## HfZrSiCl$_2$ (P3m1)
r2SCAN+rVV10 results
width of the hyperbolic energy window: 1.29 eV
CIELAB chroma C*$_{ab}$: 13
lightness index L*: 64
CIELAB red–green component: 1
color coordinate b*: 13
minimum plasma energy over polarizations: 0.51 eV

## ScAl$_2$B$_6$ (P6/mmm)
r2SCAN results
width of the hyperbolic energy window: 0.28 eV
CIELAB chroma C*$_{ab}$: 9
lightness index L*: 74
CIELAB red–green component: -1
color coordinate b*: 9
minimum plasma energy over polarizations: 4.08 eV